Computed values

formula, case, method, remark, result
gaseous PCl, name: phosphorus monochloride, G0W0@ωB97X-D3(BJ)//ωB97X-D3(BJ), not checked against measurements, "binding energy of occupied level 1 (counted from the highest, with levels of like energy grouped) 9.5 eV; binding energy of occupied level 2 (counted from the highest, with levels of like energy grouped) 12.8 eV; binding energy of occupied level 3 (counted from the highest, with levels of like energy grouped) 12.8 eV; binding energy of occupied level 4 (counted from the highest, with levels of like energy grouped) 13.6 eV; binding energy of occupied level 5 (counted from the highest, with levels of like energy grouped) 17.9 eV; binding energy of occupied level 6 (counted from the highest, with levels of like energy grouped) 19.4 eV"
β-Si₃N₄(0001) surface terminated with 6.0 NH₂ and 6.0 NH per nm², "band of the antisymmetric N-H stretch of weakly hydrogen-bonded NH2 bonded to Si (5 modes per cell) at the reacting site after the step N-H* + MoF6 → N-MoF5* + HF, cell covering 1.5 square nanometres", rev-vdW-DF2, "not checked against measurements; other bonds also changed, which the equation doesn't show; the product may have lower forms", "infrared intensity (per cell, field normal to the surface) 14 km/mol"
aqueous cleavage of the Si-O bond of Si(OSiH3)2(O⁻)-OSiH3 (a cluster model of SiO2 in an alkali) by HF, "with 3 extra explicit water molecules and 1 M etchant, via an associative route", ωB97M-V/SMD//B3LYP-D4, this method missed its lab check, "Gibbs energy of the reactant complex relative to the separated reactants (25 °C) -31.7 kJ/mol; Gibbs energy of the first transition state relative to the separated reactants (Si-F forms, 25 °C) -13.5 kJ/mol; Gibbs energy of the intermediate relative to the separated reactants (adduct, 25 °C) -29.5 kJ/mol; Gibbs energy of the second transition state relative to the separated reactants (Si-O breaks, 25 °C) 18.5 kJ/mol; Gibbs energy of the product complex relative to the separated reactants (25 °C) -22.0 kJ/mol"
α-cristobalite SiO2(101) with 4.9 single silanols per nm², "band of the bend of OH bonded to Si (the higher in wavenumber of 2 such; one mode per cell) at the reacting site after the step O-H* + Hf(OMe)4 → O-Hf(OMe)3* + MeOH, 1.6 nm² cell", r²SCAN+rVV10, the product may have lower forms, share of the named motion in the band 79 %